Task: estimate the LAK on r2SCAN geometries result for a Zn atom (bonded to 4 O; 3.63 Å from the defect) at an O vacancy (charge 0; the missing O was bonded to 3 In and 1 Ga; nearest metals In at 2.2 Å, Ga at 2.2 Å, In at 2.4 Å, In at 2.8 Å and In at 3.0 Å) in a-InGaZnO4 (low density, 5.53 g/cc) (remark: such values missed their lab check; a learned potential made the glass).
Answer: QCC C_Q for Zn-67 27.1 MHz

Task: estimate the PBEsol (partly with r2SCAN force constants) + T-matrix and Boltzmann transport result for Cu on C's site in 4H-SiC (P63mc) (4H polytype, quasi-cubic (k) C site, neutral, 3 unpaired electrons, 1e20 defects/cm³) (remark: the same calculation in r2SCAN missed its lab check; leaves out scattering by the defect's spin or reorientation; from a small supercell, whose images affect the defect strongly).
Answer: avg. phonon-defect scattering rate (ΔIFC only, f = 2 THz) 0.30 ns⁻¹, avg. phonon-defect scattering rate (ΔIFC only, f = 3 THz) 1.9 ns⁻¹, avg. phonon-defect scattering rate (ΔIFC only, f = 4 THz) 9.9 ns⁻¹, avg. phonon-defect scattering rate (ΔIFC only, f = 6 THz) 250 ns⁻¹, avg. phonon-defect scattering rate (ΔIFC only, f = 8 THz) 120 ns⁻¹ and avg. phonon-defect scattering rate (ΔIFC only, f = 12 THz) 110 ns⁻¹

Q: What does r2SCAN give for O vacancy with added N near the amorphous SiO2/amorphous InGaZnO4 interface (model 2) (a-SiO2 side of interface 1, d = 1.7 Å) (remark: one site in one model; a nearby site is lower; a lower state of another sort isn't counted; includes a wider rearrangement of the stack; not checked against measurements)?
A: The detachment energy of nitrogen as a free atom, with the charge state staying at +1 is 5.04 eV.

Q: What does RPBE on rescaled r2SCAN geometries give for a free-standing 0.46 nm diameter [10-10] nanowire of tantalum nitride (TaN) (P-6m2) (8-atom Ta4N4 repeat unit, axial transport at 300 K) (remark: not checked against measurements; partly reconstructed from the ideal cut)?
A: The Sharvin conductance at a Fermi-level offset of -0.2 eV is 0.0305 G₀, the Sharvin conductance at a Fermi-level offset of -0.1 eV is 0.0007 G₀, the Sharvin conductance at a Fermi-level offset of +0.1 eV is 0.0014 G₀ and the Sharvin conductance at a Fermi-level offset of +0.2 eV is 0.0630 G₀.

Task: estimate the LDA result for lithium- and titanium-codoped wurtzite AlN, with 2.08% and 4.17% of cation sites occupied, respectively (unstressed single-domain crystal, disorder represented by a single Al45Ti2LiN48 quasirandom cell) (remark: not checked against measurements).
Answer: elastic stiffness constant C11 376 GPa, elastic stiffness constant C12 143 GPa, elastic stiffness constant C13 117 GPa, elastic stiffness constant C33 333 GPa and elastic stiffness constant C44 111 GPa

Task: estimate the HSE06 result for phosphorus substituting for selenium in a free-standing black-phosphorus-like puckered GeSe monolayer (remark: not checked against measurements).
Answer: formation energy when neutral (from black P and solid Se) 1.59 eV

Q: What does harmonic transition-state theory on rev-vdW-DF2 give for the reaction NH3* → NH2* + H* on Ni-terminated δ-Ni2Si(100) (axes b < a < c) (remark: this method missed its lab check on barriers)?
A: The log10 of the forward rate coefficient in s⁻¹ at 200 °C is -1.9, the log10 of the forward rate coefficient in s⁻¹ at 300 °C is 0.5, the log10 of the forward rate coefficient in s⁻¹ at 400 °C is 2.2, the log10(k_rev/s⁻¹) at 300 °C, per site at unit coverages is 1.9 and the log10 of the reactive sticking probability at 300 °C is -4.7.

Q: What does vdW-DF2 give for BF3 on Mo(110) with one threefold-hollow O per two surface Mo atoms in a (2×1) arrangement (intact molecule, surface coverage 0.89 nm^-2) (remark: not checked against measurements)?
A: The E_ads (negative for stable adsorption) is -0.49 eV.

Q: What does r2SCAN give for an In atom (with a share of the trapped electrons; neighbours O at 2.15, 2.16, 2.30, 2.37 and 2.48 Å; nearest metal In at 2.82 Å; 2.36 Å from the defect) at interstitial H (charge -1; as a hydroxyl; nearest metals In at 2.4 Å, Zn at 2.5 Å, In at 2.5 Å, In at 2.8 Å and In at 2.9 Å) in amorphous In-Ga-Zn oxide (In:Ga:Zn = 4:1:1) (remark: not checked against measurements; a learned potential made the glass; metals trap two of the electrons, and in HSE06 such forms are almost never as stable as charge +1; includes a lasting rearrangement of the glass; without the cell's charged background, about 0.2 eV higher per unit of positive charge; with the core hole its sign may differ)?
A: The initial-state In 1s binding energy relative to the average for indium in the defect-free film is 0.40 eV and the defect-induced initial-state shift in the In 1s binding energy of the same atom is -0.14 eV.

Task: estimate the CCSD(T)//ωB97X-D3(BJ) result for the gas-phase dissociative ionization e⁻ + Si(allyl)Cl3 → Si(allyl)Cl2 + Cl⁺ + 2 e⁻ (remark: not checked against measurements).
Answer: thermochemical threshold E_th(0 K) 17.69 eV

Q: What does binary-encounter-Bethe (BEB) theory on Hartree-Fock orbitals with an ωB97M-V threshold give for gaseous [LiI]2 (name: lithium iodide dimer) (remark: not checked against measurements)?
A: The maximum of the total ionization cross section σ_ion(E) for electron collisions is 14.7 Å² and the electron energy at which the ionization cross section peaks is 48 eV.

Q: What does r2SCAN on r2SCAN+rVV10 geometries give for a freestanding (011)-oriented monoclinic HfO2 (P21/c) thin film with a thickness of 8 cation layers (each face with 3 extra O in peroxide form per 37 Å² surface cell) (remark: not checked against measurements)?
A: The E_surf (mean of both faces, relative to the crystal and free O2 at 0 K) is 2.54 J/m^2, the energy with respect to the bulk monoclinic (P21/c) phase and isolated O2 at 0 K is 738.2 meV per cation, the energy of the peroxide-bearing film minus that of the bare film and the O2 consumed, per added O is 0.610 eV and the magnitude of the vacuum-level step across the film is 1.25 eV.

Q: What does a mean-field microkinetic model on r2SCAN+rVV10//rev-vdW-DF2 (worse than guessing on published processes) give for NiAl deposited by thermal ALD on Al/Ni-terminated NiAl(110) with sequential exposures to Ni(Me-AMD)2 and then Al(CH3)3 (doses: 10 Pa for 2 s then 100 Pa for 10 s, with 5 s purges, Me-amd: N,N'-dimethylacetamidinate) (remark: this model missed its lab check; growth from the precursor alone may be false; the precursor already loosens a ligand as it lands; the model has no sink for the precursor's carbon, so any that stays limits growth; the cycles deposit an excess of the co-reactant's metal, with solid C favoured)?
A: The net areal density of Al atoms added per cycle at 400 °C is 1.8 atoms/nm² and the net areal density of Ni atoms added per cycle at 400 °C is 0.00 atoms/nm².

Q: What does ωB97M-V//ωB97X-D3(BJ) give for the gas-phase bond fission of AsBr2 yielding AsBr + Br (remark: not checked against measurements)?
A: The bond dissociation energy (BDE) at 0 K is 2.52 eV.

Task: estimate the r2SCAN+rVV10 result for O-deficient antipolar orthorhombic (Pbca) HfO2 with 3.12% of the O sites vacant, uncompensated (Hf32O62 cell, energetically most favorable orientation of this phase when held to the polar phase's (111) plane at -2% equibiaxial strain) (remark: not checked against measurements).
Answer: minimum pseudocubic lattice parameter 4.956 angstrom, length of the middle pseudocubic axis 4.989 angstrom and longest pseudocubic lattice parameter 5.183 angstrom

Task: estimate the PBEsol result for lutetium nickel silicide (LuNi2Si2) (I4/mmm) (remark: not checked against measurements).
Answer: a-axis ρ₀λ figure of merit in the constant-mean-free-path approximation 11.3 ×10⁻¹⁶ Ω m², ρλ along the c axis at constant λ 7.19 ×10⁻¹⁶ Ω m² and (ρ₀λ)_avg, average over transport directions, constant mean free path 9.50 ×10⁻¹⁶ Ω m²